a free-standing (001) film of 6 cation layers cut from polar orthorhombic (Pca21) HfO2 (polar axis c, 1×2 cell, with 3 × (F⁻ added on the positive face and O replaced by F on the negative face) per 52 Å² cell) was studied in HSE06 on r2SCAN+rVV10 geometries (remark: not checked against measurements; it may have no barrier to the lower form; only metastable), where its vacuum level difference between the polar faces (positive minus negative) equals -0.09 eV.